r2SCAN predicts that Hf3Mo3As2P (#189) has a ⟨V_Bader⟩(Hf) of 13.4 Å^3, a ⟨V_Bader⟩(Mo) of 17.2 Å^3, a ⟨V_Bader⟩(As) of 20.0 Å^3 and a ⟨V_Bader⟩(P) of 15.4 Å^3.